Simulation summary

Formula; Symmetry; Case; Method; Sr-O bond length (6 nearest O atoms) [angstrom]; Harmonic strontium–oxygen stretch constant for the 6 closest oxygen atoms [eV/Å²]
rhombohedral ZnInGaO4; R3m; Sr replacing In, ordered host, defect in charge state -1; DFT (r2SCAN); 2.43; 3.5